| compound | system | method | remark | result |
|---|---|---|---|---|
| HF-mediated Ge–O bond scission in the GeO2 model cluster GeCl3-OGeH3 in water | extra explicit waters: 3, etchant: 1 M, mechanism: associative | r2SCAN-D4/SMD//B3LYP-D4 | this method missed its lab check | reactant-complex free energy at 25 °C, referenced to the free reactants 34.9 kJ mol⁻¹; ΔG_TS1 vs. isolated reactants (Ge–F bond making plus 2 H transfers, T = 25 °C) 36.1 kJ mol⁻¹; Gibbs free energy of the first intermediate (adduct) relative to the separated reactants at 25 °C 12.4 kJ mol⁻¹; ΔG(TS2, Ge–O formation + H transfer) vs. separated reactants at 25 °C 32.5 kJ mol⁻¹; Gibbs free energy of the second intermediate (adduct) relative to the separated reactants at 25 °C 2.5 kJ mol⁻¹; Gibbs free energy of TS3 (Ge-O bond cleavage and H transfer) relative to the separated reactants at 25 °C 33.6 kJ mol⁻¹ |
| aqueous cleavage of the Ge-Ge bond of GeH2(GeH3)-GeH3 (a cluster model of germanium) by HO2⁻ (keeping its O-O bond) | extra explicit H2O: 3, etchant: 1 mol/L, pathway: direct, no adduct | r2SCAN-D4/SMD//B3LYP-D4 | this method missed its lab check | reactant-complex free energy at 25 °C, referenced to the free reactants 19.4 kJ mol⁻¹; free energy at 25 °C of the bond-cleaved intermediate with a new group on the centre, relative to the isolated reactants 89.2 kJ mol⁻¹; ΔG of TS2 vs. separated reactants (H transfer, 25 °C) 92.4 kJ mol⁻¹; G(product complex) − G(separated reactants) at 25 °C 37.1 kJ mol⁻¹ |
| B(OH)2-OSi(OH)3 + H3O⁺ acid hydrolysis reaction in water (B-O cleavage, borosilicate glass cluster model) | 1 further explicit water, etchant at 1 mol/L, associative path | ωB97M-V/SMD//B3LYP-D4 | this method missed its lab check; with so few waters the separated reactants lie too high, so the etchant seems too reactive | reactant-complex free energy at 25 °C, referenced to the free reactants 20.1 kJ mol⁻¹; Gibbs energy of activation Δ‡G for TS1 measured from the isolated reactants (formation of the B-O bond, 25 °C) 56.2 kJ mol⁻¹; Gibbs free energy of the first intermediate (adduct) relative to the separated reactants at 25 °C 49.0 kJ mol⁻¹; Gibbs free energy of the second intermediate (adduct) relative to the separated reactants at 25 °C 71.6 kJ mol⁻¹; Gibbs free energy of TS3 (B-O bond cleavage and H transfer) relative to the separated reactants at 25 °C 73.6 kJ mol⁻¹; G(product complex) − G(separated reactants) at 25 °C 32.6 kJ mol⁻¹ |
| H3PO4-promoted Si–N hydrolysis of the silicon nitride model cluster Si(OH)2F-NHSiH3 in water | extra explicit waters: 3, etchant: 1 M, mechanism: associative | PBE0-D3(BJ)/SMD//B3LYP-D4 | this method missed its lab check | reactant-complex free energy at 25 °C, referenced to the free reactants 17.5 kJ mol⁻¹; Gibbs energy of activation Δ‡G for TS1 measured from the isolated reactants (formation of the Si-O bond, 25 °C) 37.7 kJ mol⁻¹; Gibbs free energy of the first intermediate (adduct) relative to the separated reactants at 25 °C 36.1 kJ mol⁻¹; ΔG of TS2 vs. separated reactants (H transfer, 25 °C) 35.0 kJ mol⁻¹; Gibbs free energy of the second intermediate (adduct) relative to the separated reactants at 25 °C 32.1 kJ mol⁻¹; Gibbs free energy change for forming the third intermediate (adduct) from the isolated reactants at 25 °C 7.1 kJ mol⁻¹ |
| cleavage of the Si–N bond in the silicon nitride model cluster SiF3-NHSiH3 by aqueous OH⁻ in the presence of N(CH3)4⁺ | associative reaction path, 1 M etchant as a preformed complex, 3 added explicit waters | ωB97M-V/SMD//B3LYP-D4 | this method missed its lab check | reactant-complex free energy at 25 °C, referenced to the free reactants 1.6 kJ mol⁻¹; relative Gibbs energy of TS1 (Si-O bond forming and H transfer, 25 °C, separated reactants taken as zero) 17.4 kJ mol⁻¹; Gibbs free energy of the first intermediate (adduct) relative to the separated reactants at 25 °C -80.8 kJ mol⁻¹; ΔG of TS2 vs. separated reactants (H transfer, 25 °C) -17.5 kJ mol⁻¹; Gibbs free energy of the second intermediate (adduct) relative to the separated reactants at 25 °C -23.8 kJ mol⁻¹; Gibbs free energy change for forming the third intermediate (adduct) from the isolated reactants at 25 °C -39.4 kJ mol⁻¹ |
| Si–O bond scission by HF2⁻(aq) in the As-doped oxide cluster model Si(OH)3-OAs(OH)2 | extra explicit waters: 3, etchant: 1 M, mechanism: associative | ωB97M-V/C-PCM//B3LYP-D4 | this method missed its lab check | reactant-complex free energy at 25 °C, referenced to the free reactants 15.6 kJ mol⁻¹; relative Gibbs energy of TS1 (Si-F bond forming and H transfer, 25 °C, separated reactants taken as zero) 45.9 kJ mol⁻¹; Gibbs free energy of the first intermediate (adduct) relative to the separated reactants at 25 °C 22.5 kJ mol⁻¹; ΔG of TS2 vs. separated reactants (H transfer, 25 °C) 31.5 kJ mol⁻¹; Gibbs free energy of the second intermediate (adduct) relative to the separated reactants at 25 °C 28.2 kJ mol⁻¹; ΔG(TS3, Si–O cleavage) vs. separated reactants at 25 °C 25.2 kJ mol⁻¹ |
| Ge–N bond-breaking step in wet etching of surface-oxidized germanium nitride by aqueous H2O2 (Ge(OH)3-NH2 cluster, no O–O scission) | extra explicit waters: 3, etchant: 1 M, mechanism: associative | r2SCAN-D4/SMD//B3LYP-D4 | this method missed its lab check | reactant-complex free energy at 25 °C, referenced to the free reactants 3.0 kJ mol⁻¹; ΔG_TS1 vs. isolated reactants (Ge–O bond making plus 2 H transfers, T = 25 °C) 23.3 kJ mol⁻¹; Gibbs free energy of the first intermediate (adduct) relative to the separated reactants at 25 °C -26.2 kJ mol⁻¹; G_rel(TS2) at 25 °C (Ge–O bond making, isolated reactants = 0) 11.1 kJ mol⁻¹; Gibbs free energy of the second intermediate (adduct) relative to the separated reactants at 25 °C -1.4 kJ mol⁻¹; ΔG‡ of TS3 (step with 3 H transfers) with respect to the separated reactants at 25 °C 5.3 kJ mol⁻¹ |
| the aqueous cleavage of the Si-N bond of Si(NH2)3-NHCH3 (a cluster model of SiCN) by HF with H3O⁺ | 3 further explicit waters, etchant at 1 mol/L, its parts already together, associative path | ωB97M-V/SMD//B3LYP-D4 | this method missed its lab check | reactant-complex free energy at 25 °C, referenced to the free reactants -55.4 kJ mol⁻¹; Gibbs energy of activation Δ‡G for TS1 measured from the isolated reactants (formation of the Si-O bond, 25 °C) -42.4 kJ mol⁻¹; Gibbs free energy of the first intermediate (adduct) relative to the separated reactants at 25 °C -84.4 kJ mol⁻¹; ΔG‡ of TS2 (3 H transfers) measured from the separated reactants at 25 °C -69.4 kJ mol⁻¹; Gibbs free energy of the second intermediate (adduct) relative to the separated reactants at 25 °C -107.0 kJ mol⁻¹; ΔG‡ of TS3 (step with 2 H transfers) with respect to the separated reactants at 25 °C -92.7 kJ mol⁻¹ |
| wet-chemical oxidation of SiGe by aqueous H2O2 as modeled at the Si-Si bond of the SiH2(OH)-Si(GeH3)3 cluster | 3 additional explicit water molecules, 1 M etchant, stepwise oxidation | PBE0-D3(BJ)/SMD//B3LYP-D4 | this method missed its lab check | reactant-complex free energy at 25 °C, referenced to the free reactants 17.4 kJ mol⁻¹; Gibbs free energy of the first intermediate (adduct) relative to the separated reactants at 25 °C 79.0 kJ mol⁻¹; Gibbs free energy of the second intermediate (adduct) relative to the separated reactants at 25 °C 44.4 kJ mol⁻¹; Gibbs energy of the third transition state relative to the separated reactants (Si-O forms, Si-Si breaks, O-O breaks and 2 H transfers, 25 °C) 84.9 kJ/mol; G(product complex) − G(separated reactants) at 25 °C -461.2 kJ mol⁻¹ |
| H3O⁺-assisted cleavage of the Sn–N bond in Sn(OH)3-NHSn(OH)3 (a model cluster for the oxidized tin nitride surface) by HF in water | 3 more waters included explicitly, 1 mol dm⁻³ etchant with its components already associated, metal first takes up the new ligand | ωB97M-V/C-PCM//B3LYP-D4 | this method missed its lab check; includes the metal's uptake of water; the metal may hold too few waters; forms with a further bridge, which can be much lower, were left out | reactant-complex free energy at 25 °C, referenced to the free reactants -114.1 kJ mol⁻¹; Gibbs energy of activation Δ‡G for TS1 measured from the isolated reactants (formation of the Sn-F bond, 25 °C) -101.3 kJ mol⁻¹; relative free energy of the pre-cleavage intermediate carrying a new non-aqua ligand on the metal (25 °C, sum of isolated reactants set to zero) -178.4 kJ mol⁻¹; relative free energy of TS2 at 25 °C (Sn-N cleavage, separated reactants taken as zero) -92.3 kJ mol⁻¹; G(product complex) − G(separated reactants) at 25 °C -172.6 kJ mol⁻¹ |
| aqueous wet-etch step in which water breaks the Ge-H bond of the germanium model cluster GeH2(GeH3)-H | direct reaction in pure water with 3 more waters included explicitly, no intermediate adduct | ωB97M-V/C-PCM//B3LYP-D4 | this method missed its lab check | reactant-complex free energy at 25 °C, referenced to the free reactants 33.4 kJ mol⁻¹; Gibbs energy of the activated complex minus that of the isolated reactants at 25 °C (Ge–O formation and Ge–H rupture with 4-fold hydrogen transfer) 200.4 kJ mol⁻¹; G(product complex) − G(separated reactants) at 25 °C 27.4 kJ mol⁻¹ |
| hydrolytic cleavage of the indium–nitrogen bond of the InN model compound In(OH)2(H2O)-NHIn(OH)2(H2O) by H3O⁺ in aqueous acid | 3 extra explicit H2O, [etchant] = 1 M, hydrolysis pathway | r2SCAN-D4/SMD//B3LYP-D4 | this method missed its lab check; includes the metal's uptake of water; the metal may hold too few waters; forms with a further bridge, which can be much lower, were left out | reactant-complex free energy at 25 °C, referenced to the free reactants -81.3 kJ mol⁻¹; Gibbs energy of the transition state relative to the separated reactants (In-N breaks and 2 H transfers, 25 °C) -8.9 kJ/mol; G(product complex) − G(separated reactants) at 25 °C -74.9 kJ mol⁻¹ |
| Si(OSiH3)2(OH)-OSiH3 + NH4⁺/F⁻ (aqueous Si–O cleavage, SiO2 cluster model) | associative reaction path, 1 M etchant as a preformed complex, 3 added explicit waters | ωB97M-V/C-PCM//B3LYP-D4 | this method missed its lab check | reactant-complex free energy at 25 °C, referenced to the free reactants 16.8 kJ mol⁻¹; Gibbs energy of activation Δ‡G for TS1 measured from the isolated reactants (formation of the Si-F bond, 25 °C) 42.1 kJ mol⁻¹; free energy of the adduct intermediate relative to the isolated reactants at 25 °C 25.6 kJ mol⁻¹; relative free energy of TS2 at 25 °C (Si-O cleavage, separated reactants taken as zero) 69.4 kJ mol⁻¹; G(product complex) − G(separated reactants) at 25 °C 25.9 kJ mol⁻¹ |
| aqueous-phase rupture of the Hf–O linkage in Hf(OH)3-OHf(OH)3, a cluster mimicking HfO2, by a pair of HF molecules | 3 more waters included explicitly, 1 mol dm⁻³ etchant with its components already associated, metal first takes up the new ligand | LC-ωPBE-D3(BJ)/SMD//B3LYP-D4 | this method missed its lab check; includes the metal's uptake of water; the metal may hold too few waters; forms with a further bridge, which can be much lower, were left out | reactant-complex free energy at 25 °C, referenced to the free reactants -96.3 kJ mol⁻¹; relative Gibbs energy of TS1 (Hf-F bond forming and H transfer, 25 °C, separated reactants taken as zero) -90.6 kJ mol⁻¹; free energy of intermediate 1 (bond not yet cleaved, new ligand other than water bound to the metal) at 25 °C with respect to the separated reactants -167.3 kJ mol⁻¹; TS2 free energy at 25 °C referenced to infinitely separated reactants (Hf-F bond forming, 2 H transfers) -116.3 kJ mol⁻¹; Gibbs free energy of the second intermediate (bond intact, new non-water ligand on the metal) relative to the separated reactants at 25 °C -209.0 kJ mol⁻¹; ΔG‡ of TS3 (step with 2 H transfers) with respect to the separated reactants at 25 °C -152.3 kJ mol⁻¹ |
| H3PO4-mediated hydrolysis of the Si–Cl bond on halogen-etched silicon in aqueous media (cluster model: Si(SiH3)3–Cl) | extra explicit waters: 3, etchant: 1 M, mechanism: associative | r2SCAN-D4/SMD//B3LYP-D4 | this method missed its lab check | reactant-complex free energy at 25 °C, referenced to the free reactants 35.5 kJ mol⁻¹; Gibbs energy of activation Δ‡G for TS1 measured from the isolated reactants (formation of the Si-O bond, 25 °C) 44.7 kJ mol⁻¹; free energy of the adduct intermediate relative to the isolated reactants at 25 °C 41.7 kJ mol⁻¹; free-energy change from the separated reactants to the second transition state (Si–Cl bond scission accompanied by hydrogen transfer) at 25 °C 34.6 kJ mol⁻¹; G(product complex) − G(separated reactants) at 25 °C -3.8 kJ mol⁻¹ |
| hydrolytic cleavage of the indium–oxygen bond of the In2O3 model compound InF2(H2O)-OIn(OH)2(H2O) by H3O⁺ in aqueous acid | 3 extra explicit H2O, [etchant] = 1 M, hydrolysis pathway | ωB97M-V/C-PCM//B3LYP-D4 | this method missed its lab check; includes the metal's uptake of water; the metal may hold too few waters; forms with a further bridge, which can be much lower, were left out | reactant-complex free energy at 25 °C, referenced to the free reactants -113.3 kJ mol⁻¹; free energy change from the separate reactants to the In-O bond-breaking transition state at 25 °C -51.4 kJ mol⁻¹; G(product complex) − G(separated reactants) at 25 °C -61.4 kJ mol⁻¹ |
| aqueous cleavage of the In-O bond of In(OH)2(H2O)-OSn(OH)3 (a cluster model of an oxide of In, Ga, Zn or Sn, such as IGZO or ITO) by H2O2 (keeping its O-O bond) | 1 M etchant, 3 more waters treated explicitly, bond from the metal to the incoming group forms first | ωB97M-V/SMD//B3LYP-D4 | this method missed its lab check; includes the metal's uptake of water; the metal may hold too few waters; forms with a further bridge, which can be much lower, were left out | reactant-complex free energy at 25 °C, referenced to the free reactants -64.7 kJ mol⁻¹; Gibbs energy of activation Δ‡G for TS1 measured from the isolated reactants (formation of the In-O bond, 25 °C) -58.2 kJ mol⁻¹; free energy of intermediate 1 (bond not yet cleaved, new ligand other than water bound to the metal) at 25 °C with respect to the separated reactants -69.6 kJ mol⁻¹; ΔG‡ of TS2 (2 H transfers) measured from the separated reactants at 25 °C -56.6 kJ mol⁻¹; Gibbs free energy of the second intermediate (bond intact, new non-water ligand on the metal) relative to the separated reactants at 25 °C -77.2 kJ mol⁻¹; ΔG(TS3, In–O cleavage) vs. separated reactants at 25 °C -35.6 kJ mol⁻¹ |
| H2PO4⁻-assisted hydrolysis of the Si–N bond in Si(NHSiH3)2F-NHSiH3 (a silicon nitride cluster model) in aqueous solution | extra explicit waters: 3, etchant: 1 M, mechanism: associative | r2SCAN-D4/SMD//B3LYP-D4 | this method missed its lab check | reactant-complex free energy at 25 °C, referenced to the free reactants 23.6 kJ mol⁻¹; Gibbs energy of activation Δ‡G for TS1 measured from the isolated reactants (formation of the Si-O bond, 25 °C) 40.0 kJ mol⁻¹; Gibbs free energy of the first intermediate (adduct) relative to the separated reactants at 25 °C 28.8 kJ mol⁻¹; ΔG of TS2 vs. separated reactants (H transfer, 25 °C) 32.4 kJ mol⁻¹; Gibbs free energy of the second intermediate (adduct) relative to the separated reactants at 25 °C 30.4 kJ mol⁻¹; ΔG(TS3, H transfer) vs. separated reactants at 25 °C 32.4 kJ mol⁻¹ |
| aqueous Si–O scission in a Si(OH)F2-OSiH3 cluster used to model SiO2 (H2O as the attacking species, H2PO4⁻ as the assisting anion) | extra explicit waters: 3, etchant: 1 M, mechanism: associative | r2SCAN-D4/SMD//B3LYP-D4 | this method missed its lab check | reactant-complex free energy at 25 °C, referenced to the free reactants -1.2 kJ mol⁻¹; Gibbs energy of activation Δ‡G for TS1 measured from the isolated reactants (formation of the Si-O bond, 25 °C) 21.5 kJ mol⁻¹; Gibbs free energy of the first intermediate (adduct) relative to the separated reactants at 25 °C 9.9 kJ mol⁻¹; ΔG of TS2 vs. separated reactants (H transfer, 25 °C) 6.6 kJ mol⁻¹; Gibbs free energy of the second intermediate (adduct) relative to the separated reactants at 25 °C 2.7 kJ mol⁻¹; Gibbs free energy change for forming the third intermediate (adduct) from the isolated reactants at 25 °C 26.4 kJ mol⁻¹ |
| the aqueous cleavage of the Si-C bond of Si(OH)3-CH2SiH3 (a cluster model of SiC or SiCO) by HF2⁻ | 2 further explicit waters, etchant at 1 mol/L, associative path | DLPNO-CCSD(T)/CBS//B3LYP-D4 plus ωB97M-V/SMD solvation | this method missed its lab check | reactant-complex free energy at 25 °C, referenced to the free reactants 8.4 kJ mol⁻¹; Gibbs energy of activation Δ‡G for TS1 measured from the isolated reactants (formation of the Si-F bond, 25 °C) 56.6 kJ mol⁻¹; free energy of the adduct intermediate relative to the isolated reactants at 25 °C 33.9 kJ mol⁻¹; relative free energy of TS2 at 25 °C (Si-C cleavage and H transfer, separated reactants taken as zero) 146.2 kJ mol⁻¹; G(product complex) − G(separated reactants) at 25 °C -85.2 kJ mol⁻¹ |
| aqueous-phase Si–Cl hydrolysis of SiCl2(OH)-Cl by H2O | pure water, 3 explicit water molecules added, via the associative pathway | LC-ωPBE-D3(BJ)/SMD//B3LYP-D4 | this method missed its lab check | reactant-complex free energy at 25 °C, referenced to the free reactants 7.1 kJ mol⁻¹; Gibbs energy of activation Δ‡G for TS1 measured from the isolated reactants (formation of the Si-O bond, 25 °C) 40.0 kJ mol⁻¹; Gibbs free energy of the first intermediate (adduct) relative to the separated reactants at 25 °C 20.2 kJ mol⁻¹; Gibbs free energy of the second intermediate (adduct) relative to the separated reactants at 25 °C 8.1 kJ mol⁻¹; ΔG(TS3, Si–Cl cleavage) vs. separated reactants at 25 °C 10.0 kJ mol⁻¹; G(product complex) − G(separated reactants) at 25 °C -32.9 kJ mol⁻¹ |
| reaction of NH3 with the aluminum silicate model compound Al(OH)2(H2O)-OSi(OH)3 to break the Al–O bond under aqueous conditions | 1 M etchant, 3 more waters treated explicitly, bond from the metal to the incoming group forms first | r2SCAN-D4/SMD//B3LYP-D4 | this method missed its lab check; includes the metal's uptake of water; the metal may hold too few waters; forms with a further bridge, which can be much lower, were left out | reactant-complex free energy at 25 °C, referenced to the free reactants -46.2 kJ mol⁻¹; Gibbs energy of activation Δ‡G for TS1 measured from the isolated reactants (formation of the Al-N bond, 25 °C) 3.6 kJ mol⁻¹; free energy of intermediate 1 (bond not yet cleaved, new ligand other than water bound to the metal) at 25 °C with respect to the separated reactants -22.1 kJ mol⁻¹; ΔG‡ of TS2 (2 H transfers) measured from the separated reactants at 25 °C 2.2 kJ mol⁻¹; Gibbs free energy of the second intermediate (bond intact, new non-water ligand on the metal) relative to the separated reactants at 25 °C -7.3 kJ mol⁻¹; ΔG(TS3, Al–O cleavage) vs. separated reactants at 25 °C 5.5 kJ mol⁻¹ |
| oxidation of the Si–H bond in the silicon cluster model SiH2(SiH3)–H by aqueous H2O2 | oxidation in a single elementary step, 1 molar etchant, 3 more waters included explicitly | ωB97M-V/SMD//B3LYP-D4 | this method missed its lab check | reactant-complex free energy at 25 °C, referenced to the free reactants 29.7 kJ mol⁻¹; Gibbs free energy of the transition state (Si–O and H–O formation, Si–H and O–O cleavage) relative to the separated reactants at 25 °C 145.2 kJ mol⁻¹; G(product complex) − G(separated reactants) at 25 °C -389.3 kJ mol⁻¹ |
| Si-Ge bond breaking by F⁻(aq) in SiGe modeled as a SiH(OH)2-GeH3 cluster | extra explicit waters: 3, etchant: 1 M, mechanism: associative | LC-ωPBE-D3(BJ)/SMD//B3LYP-D4 | this method missed its lab check | reactant-complex free energy at 25 °C, referenced to the free reactants 15.7 kJ mol⁻¹; Gibbs energy of activation Δ‡G for TS1 measured from the isolated reactants (formation of the Si-F bond, 25 °C) 49.7 kJ mol⁻¹; Gibbs free energy of the first intermediate (adduct) relative to the separated reactants at 25 °C 37.8 kJ mol⁻¹; G_rel of intermediate 2 after bond scission and attachment of a new group to the center (25 °C, reference: separated reactants) 27.7 kJ mol⁻¹; ΔG(TS3, H transfer) vs. separated reactants at 25 °C 32.0 kJ mol⁻¹; G(product complex) − G(separated reactants) at 25 °C -57.9 kJ mol⁻¹ |